DFT results

[DFT-r2SCAN] Ar diffusion along the Σ5 (210)[001] symmetric tilt grain boundary in fcc Rh (remark: this method missed its lab check; may depend on the cell's width): migration barrier of the Ar interstitial or interstitialcy (along [1-20]) = 1.39 eV